DFT results

When Ir2MnAl (space group P4/mmm) is calculated with PBEsol (remark: without LO-TO splitting), the highest zone-center phonon is 374 cm⁻¹.

We ran PBEsol on BeZnSe2 (space group I-42d) (remark: without LO-TO splitting) and found that its highest zone-center phonon is 523 cm⁻¹.

We ran PET-OMAD-S (machine-learned potential) on ordered In0.5Ga0.5BN2 (space group I-42m) (remark: without LO-TO splitting) and found that its highest zone-center phonon is 902 cm⁻¹.

We ran PBEsol on ordered Sn0.125Si0.875 (space group Pmm2) (pressurized to 1.5 GPa) (remark: without LO-TO splitting) and found that its highest zone-center phonon is 505 cm⁻¹.

We ran PBEsol on LuScAs2O8 (space group I-4m2) (remark: without LO-TO splitting) and found that its highest zone-center phonon is 883 cm⁻¹.

We ran HSE06 on Pd3Au (space group I4/mmm) (-2.25% biaxial strain in the (100) plane) (remark: without LO-TO splitting) and found that its highest zone-center phonon is 197 cm⁻¹.

We ran r2SCAN on Ru6AlSi (space group P4/mmm) (remark: without LO-TO splitting) and found that its highest zone-center phonon is 295 cm⁻¹.

When NaLiCdO2 (space group P3m1) ((11-20)-plane biaxial strain: -1.5%) is calculated with PBEsol (remark: without LO-TO splitting), the highest zone-center phonon is 495 cm⁻¹.

When NbTa2 (space group Fd-3m) is calculated with PBEsol (remark: without LO-TO splitting), the highest zone-center phonon is 274 cm⁻¹.

We ran r2SCAN on Ir5Pt (space group Cmmm) ((001)-plane biaxial strain: +2%) (remark: without LO-TO splitting) and found that its highest zone-center phonon is 191 cm⁻¹.

We ran PBEsol on AgLi2AsS4 (space group I-42m) (remark: without LO-TO splitting) and found that its highest zone-center phonon is 403 cm⁻¹.

When Rb2LiTcO4 (space group I-4) is calculated with PBEsol (remark: without LO-TO splitting), the highest zone-center phonon is 801 cm⁻¹.

We ran PBEsol on NaSr2AgCl6 (space group R3) (remark: without LO-TO splitting) and found that its highest zone-center phonon is 216 cm⁻¹.

We ran PBEsol on ordered Mg0.4Zn0.6O (space group I4/mmm) ((001)-plane biaxial strain: +3%) (remark: without LO-TO splitting) and found that its highest zone-center phonon is 610 cm⁻¹.

We ran HSE06 on Y3RhGa3Si2 (space group P-62m) (remark: without LO-TO splitting) and found that its highest zone-center phonon is 314 cm⁻¹.

We ran PET-OMat-S (machine-learned potential) on HfSiCSn (space group R3m) (remark: without LO-TO splitting) and found that its highest zone-center phonon is 841 cm⁻¹.

When Ga8As5Sb3 (space group R3m) is calculated with r2SCAN (remark: without LO-TO splitting), the highest zone-center phonon is 265 cm⁻¹.

We ran PBEsol on Ga3B2P3Sb2 (space group R3m) ((0001)-plane biaxial strain: -0.5%) (remark: without LO-TO splitting) and found that its highest zone-center phonon is 681 cm⁻¹.

When K2TlInCl8 (space group I-4) is calculated with PBEsol (remark: without LO-TO splitting), the highest zone-center phonon is 309 cm⁻¹.

When ordered Na0.5Li1.5BF5 (space group C2/m) is calculated with PET-OMat-S (machine-learned potential) (remark: without LO-TO splitting), the highest zone-center phonon is 1051 cm⁻¹.

We ran SevenNet-0 (machine-learned potential) on SrLuAgSe3 (space group Cmcm) (remark: without LO-TO splitting) and found that its highest zone-center phonon is 170 cm⁻¹.

We ran SevenNet-l3i5 (machine-learned potential) on CoPt2Pd2 (space group I4mm) (remark: without LO-TO splitting) and found that its highest zone-center phonon is 236 cm⁻¹.

When CoGeN2 (space group P63/mmc) is calculated with PBEsol (remark: without LO-TO splitting), the highest zone-center phonon is 707 cm⁻¹.

We ran r2SCAN on TlGeGaF6 (space group P3) (remark: without LO-TO splitting) and found that its highest zone-center phonon is 583 cm⁻¹.